DFT results

sodium manganese chloride (Na2Mn2Cl7) (space group C2/m, No. 12) by r2SCAN+U+rVV10 -> formation energy from the elements -1.6 eV atom⁻¹
Ca-Ni-In compound Ca3Ni8In4 (space group P63mc, No. 186) by r²SCAN -> formation energy from the elements -0.3 eV atom⁻¹
Ni-Ga compound Ni5Ga (space group C2/m, No. 12) by r²SCAN -> formation energy from the elements -0.2 eV atom⁻¹
Y2CoCu3Ga4 (space group P-4m2) by r²SCAN -> formation energy from the elements -0.5 eV atom⁻¹
H8N2Se2 (space group Amm2, No. 38) by r2SCAN+rVV10 -> formation energy from the elements -0.3 eV atom⁻¹
copper manganese oxide (CuMn4O8) (space group C2/m, No. 12) by r2SCAN+U -> formation energy from the elements -1.7 eV atom⁻¹
calcium yttrium aluminum oxide (CaY2AlO) (space group P4/mmm, No. 123) by r²SCAN -> formation energy from the elements -1.5 eV atom⁻¹
HfZrPd2Ag2In2 (space group P-4m2) by r²SCAN -> formation energy from the elements -0.4 eV atom⁻¹
CsO3Sb (space group R-3, No. 148) by r²SCAN -> formation energy from the elements -1.7 eV atom⁻¹
Co-Ni-Pt compound Co4NiPt3 (space group Immm, No. 71) by r²SCAN -> formation energy from the elements -0.1 eV atom⁻¹
ErTmH2I4 (space group P-6m2) by r2SCAN+rVV10 -> formation energy from the elements -1.4 eV atom⁻¹
AgZn5Al4 (space group C2/m) by r²SCAN -> formation energy from the elements 0.0 eV atom⁻¹
Mg-Au compound Mg5Au4 (space group P63/mcm, No. 193) by r²SCAN -> formation energy from the elements -0.5 eV atom⁻¹
Li4Ba (space group P63/mmc) by r²SCAN -> formation energy from the elements 0.0 eV atom⁻¹
cerium cadmium phosphide (CeCd3P3) (space group P63/mmc, No. 194) by r²SCAN -> formation energy from the elements -0.7 eV atom⁻¹
Sr3RhSn3 (space group C2/m) by r²SCAN -> formation energy from the elements -0.7 eV atom⁻¹